DFT results

[HSE] FeInIrO6 [P-31c, No. 163]: calculated band gap = 1.22 eV
[r2SCAN+rVV10] C12H4N2S2 [P-1, No. 2]: calculated band gap = 0.46 eV
[HSE] Cs3KNa2Bi2 [P3m1, No. 156]: calculated band gap = 0.54 eV
[r2SCAN+rVV10] C10H10FeN4O10 [P-1, No. 2]: calculated band gap = 0.57 eV
[HSE] molybdenum(V) oxybromide [P21/c, No. 14]: calculated band gap = 1.60 eV
[r2SCAN+rVV10] Cs2PdAt6 [Fm-3m, No. 225]: calculated band gap = 0.00 eV
[HSE] Ac2ReO5 [I4/m, No. 87]: calculated band gap = 2.21 eV
[HSE] La2MgS4 [Pnma, No. 62]: calculated band gap = 3.71 eV